Calculated properties

| Formula | Case | Functional | Remark | Fermi contact hyperfine parameter a of ⁷⁷Se [MHz] | Anisotropic ⁷⁷Se hyperfine coupling constant b (A∥ = a + 2b) [MHz] |
|---|---|---|---|---|---|
| Si | Se-vacancy complex, charge +1, spin 1/2, about Cs symmetry, nucleus: Se with 3 Si at 2.43 to 2.44 Å, part of the defect, 3.9 Å from the atom with the most spin | PBEsol on HSE06 geometries | rough, as it's sensitive to the k-mesh; the isotropic part lacks core polarization; in a test radical the isotropic part was over 25% off the all-electron value | 50.0 | -0.47 |